bare Mo(110), ordered monolayer of the carboxylic acid C7H5F9O2 (R-COOH → RCOO* + ½ H2, R = 1H,1H,2H,2H-perfluorohexyl) by BEEF-vdW on rev-vdW-DF2 geometries (remark: not checked against measurements; a small difference, which magnifies errors; at one density or more, a carboxylate has bent over, and binds through its carbon too) => reaction energy ΔEr per molecule inserted into the monolayer (from 2.38 to 2.86 molecules/nm², negative if downhill) -1.8 eV, reaction energy ΔEr per molecule inserted into the monolayer (from 2.86 to 3.58 molecules/nm², negative if downhill) -2.3 eV
hydroxylated m-HfO2(-111) surface (OH coverage: 2.3 nm⁻² terminal, 2.3 nm⁻² bridging), gain peak (mostly the antisymmetric deformation of CH3 bonded to C; the lower in wavenumber of 2 such) in the infrared difference spectrum (after less before, reacting groups only, field normal to the surface, 20 cm-1 line width) of the step O-H* + AlEt3 → O-AlEt2* + C2H6, simulation cell of 1.3 nm² by r2SCAN+rVV10 (remark: not checked against measurements; the product may have lower forms) => IR intensity increase ΔI per cell, as one line of the same peak height 2.2 km/mol
(11-20) face of 4H-SiC, initially bare, after uptake of 3.7 I per square nanometre, reaction HI(g) → I(surface) + 1/2 H2(g), cell area 1.07 nm² by rev-vdW-DF2//r2SCAN+rVV10 (remark: r2SCAN+rVV10 missed its lab check on metals) => cumulative average reaction energy up to this coverage, starting from zero -1.48 eV
alpha-cristobalite SiO2 (101) surface carrying 4.9 × 10¹⁴ single silanols/cm², band of the O-H stretch of hydrogen-bonded OH bonded to Si and Zr (one mode per cell) at the reacting site after the step O-SiMe3* + ZrCl4 → O-ZrCl3* + SiMe3Cl (earlier: SiMe3(NMe2) binds at O-H and loses NMe2 as HNMe2), simulation cell of 1.6 nm² by DFT-PBEsol (remark: not checked against measurements; the product may have lower forms) => infrared intensity I⊥ (per cell, field perpendicular to the surface plane) 1.0 km/mol
Hf + Hg system (two neutral atoms in free space), lowest unrestricted SCF solution located by scalar-relativistic r2SCAN => spin-squared expectation value ⟨S²⟩ at 1 Å 6.01, spin-squared expectation value ⟨S²⟩ at 1.1 Å 6.01, spin-squared expectation value ⟨S²⟩ at 1.2 Å 6.01, spin-squared expectation value ⟨S²⟩ at 1.3 Å 6.01, spin-squared expectation value ⟨S²⟩ at 1.4 Å 6.01, spin-squared expectation value ⟨S²⟩ at 1.5 Å 6.01
erbium-doped Hf0.5Zr0.5O2 in the polar Pca2_1 phase, Er on 6.25% of cation sites with compensating V_O on 1.56% of O sites, (111) film with εxx = εyy = 0% in the film plane, one Hf15Zr15Er2O63 SQS supercell, homogeneous reversal, former spacer layers carrying the polarization afterwards and former polar layers acting as spacers by r2SCAN+rVV10 (remark: this method missed its lab check; real films switch at far lower fields) => forward-switching intrinsic Ec, from the steepest gradient of the energy–polarization path 10.7 MV/cm, intrinsic coercive field from the maximum slope of the switching path, backward 9.1 MV/cm
tetragonal ordered In0.5Al0.5P [P-4m2], Ir atom occupying an Al lattice site by DD-RSH-CAM (remark: a charge may not be stable) => most positive stable charge 2 e, lowest thermodynamically stable charge state -2 e
hexagonal TiB2 (titanium diboride) [P6/mmm], chlorine trapped by the boron vacancy by PBEsol on rescaled r2SCAN geometries (remark: not checked against measurements) => log10 of the vacancy concentration per host atom required to trap 50% of the Cl at 100 °C -91.4, log10 of the vacancy concentration per host atom required to trap 50% of the Cl at 400 °C -50.9, log10 of the vacancy concentration per host atom required to trap 50% of the Cl at 800 °C -32.1